{"compound": "interstitial O in amorphous InGaZnO4 (cooling rate of 3 × 10¹² K/s)", "system": "EF at the CBM, referenced to ½O2", "method": "HSE06 (relaxed in HSE06)", "remark": "a learned potential made the glass; not checked against measurements, and a related check on crystals missed", "SD of E_form over sites (charge state 0) [eV]": 0.21, "SD of E_form over sites (charge state -1) [eV]": 0.17, "SD of E_form over sites (charge state -2) [eV]": 0.28}